rev-vdW-DF2 gives one Mo atom on free-standing pristine monolayer 1H-NbS2 (at its deepest site) a Hirshfeld atomic spin moment, Mo of 0.00 Bohr magnetons and a net spin moment of 0 Bohr magnetons.

rev-vdW-DF2 predicts that HCl adsorbed on Ir(111) precovered with 5.8 CO per nm² (1.03 nm² cell) has a Bader charge on the adsorbate (net) of 0.03 e, a work function change upon adsorption, ΔΦ of -0.27 eV and a highest harmonic wavenumber of the adsorbate of 2784 cm⁻¹.